Simulation summary

Crystal	Space group	Case	Method	Remark	Result
CsTlInNbTe4	I222	-	GGA-PBEsol	-	hole mass (harmonic mean over directions) 0.447 m_e; shear modulus (Hill average) 5.74 GPa; Young's modulus (Hill average) 15.43 GPa; highest zone-centre vibration of the computed cell 269.4 cm⁻¹; energy of mixing from CsTl2NbTe4 and CsIn2NbTe4 in the I-42m structure -2.876 meV/atom; Poisson's ratio (Hill average) 0.345
K4SiGeAs4	No. 23	-	rev-vdW-DF2	-	hole mass (harmonic mean over directions) 0.874 m_e; shear modulus (Hill average) 10.09 GPa; Young's modulus (Hill average) 26.35 GPa; highest zone-centre vibration of the computed cell 359.6 cm⁻¹; energy of mixing from K2SiAs2 and K2GeAs2 in the Ibam structure 0.771 meV/atom; Poisson's ratio (Hill average) 0.306
Rb4H3I	No. 221	-	r²SCAN	doubtful	hole mass (harmonic mean over directions) 2.061 m_e
Na2Mg2SbAs	No. 129	SL with (m, n) = (2, 2)	r2SCAN+rVV10	-	hole mass (harmonic mean over directions) 0.461 m_e
potassium rubidium aluminum sulfide KRbAl2S4	No. 6	-	r²SCAN	-	hole mass (harmonic mean over directions) 3.046 m_e; highest zone-centre vibration of the computed cell 539.5 cm⁻¹
niobium rhodium silicide NbRhSi	No. 216	-	WC	-	hole mass (harmonic mean over directions) 0.386 m_e
MgGaAlSeSTe2	No. 1	-	DFT-LDA	-	hole mass (harmonic mean over directions) 0.819 m_e
KSrTlCl6	P312	-	r2SCAN+D4	doubtful	hole mass (harmonic mean over directions) 5.543 m_e
Sr3As2	P-3m1	-	N12	-	hole mass (harmonic mean over directions) 0.197 m_e; shear modulus (Hill average) 16.92 GPa; Young's modulus (Hill average) 43.60 GPa; elastic constant C11 63.43 GPa; elastic constant C12 28.86 GPa; elastic constant C13 27.36 GPa
SiSbH	No. 156	-	rev-vdW-DF2	-	hole mass (harmonic mean over directions) 0.220 m_e; shear modulus (Hill average) 15.53 GPa; Young's modulus (Hill average) 37.29 GPa; elastic constant C11 85.34 GPa; elastic constant C12 19.66 GPa
sodium strontium lead bromide Na2SrPbBr6	No. 146	-	GGA-PBEsol	doubtful	hole mass (harmonic mean over directions) 2.208 m_e
potassium calcium magnesium arsenide K2CaMgAs2	No. 115	-	r²SCAN	doubtful	hole mass (harmonic mean over directions) 1.893 m_e
K2TlPO4	No. 121	-	GGA-PBEsol	doubtful	hole mass (harmonic mean over directions) 4.252 m_e
Ca2CdSe2F2	No. 115	-	GLLB-SC	doubtful	hole mass (harmonic mean over directions) 1.000 m_e
sodium hydroselenide	No. 38	-	DFT-LDA	-	hole mass (harmonic mean over directions) 0.764 m_e
CaBi2TiO6	R3	-	rev-vdW-DF2+U	doubtful	hole mass (harmonic mean over directions) 2.152 m_e
scandium gallium bismuth sulfide ScGaBi2S6	No. 6	-	GGA-PBEsol	-	hole mass (harmonic mean over directions) 0.619 m_e; shear modulus (Hill average) 16.29 GPa; Young's modulus (Hill average) 42.59 GPa; highest zone-centre vibration of the computed cell 343.4 cm⁻¹; energy of mixing from ScBiS3 and GaBiS3 in the P21/m structure 22.38 meV/atom; Poisson's ratio (Hill average) 0.307
Ba2SH2	No. 164	-	AM05	-	hole mass (harmonic mean over directions) 0.614 m_e
zinc indium selenide	No. 111	-	GGA-PBEsol	-	hole mass (harmonic mean over directions) 0.255 m_e; shear modulus (Hill average) 20.21 GPa; Young's modulus (Hill average) 51.59 GPa; elastic constant C11 54.50 GPa; elastic constant C12 30.26 GPa
Na6B2AsP3	R3	-	r²SCAN	-	hole mass (harmonic mean over directions) 0.759 m_e
In2Ga5P3As4	R3m	-	GGA-PBEsol	-	hole mass (harmonic mean over directions) 0.094 m_e
lead zinc sulfide Pb3Zn2S5	No. 160	-	rVV10	-	hole mass (harmonic mean over directions) 0.693 m_e
K2SeO3	No. 164	-	OFR2	-	hole mass (harmonic mean over directions) 3.290 m_e
rubidium gold iodide RbAuI2	No. 194	-	GGA-PBEsol	doubtful	hole mass (harmonic mean over directions) 1.232 m_e
Hf2ZrS2Se4	No. 156	-	MS1	-	hole mass (harmonic mean over directions) 0.284 m_e
Ag2Ga2SeSTe2	P1	-	DFT-LDA	doubtful: the gap is so narrow that the bands may be inverted	hole mass (harmonic mean over directions) 0.090 m_e
cesium rubidium chloride CsRb4Cl5	No. 71	-	HSE12s	doubtful	hole mass (harmonic mean over directions) 1.605 m_e
magnesium ruthenium hydride Mg2RuH6	No. 225	-	DFT-LDA	doubtful	hole mass (harmonic mean over directions) 8.819 m_e
CuAl2PSe2	No. 119	-	r²SCAN	-	hole mass (harmonic mean over directions) 0.548 m_e
cesium gold fluoride Cs2AuF	No. 63	-	r²SCAN	-	hole mass (harmonic mean over directions) 0.364 m_e
Cu2TeI3Br3	No. 1	-	rVV10	doubtful	hole mass (harmonic mean over directions) 0.653 m_e
lanthanum aluminum gallium oxide La2AlGaO6	No. 148	-	GGA-PBEsol	doubtful	hole mass (harmonic mean over directions) 1.613 m_e